Simulation summary

At the WC level, In2Ga2P2SbAs (space group Cm) shows a mixing enthalpy with respect to Cm InGaPSb and Cm InGaPAs of 32.00 meV per atom.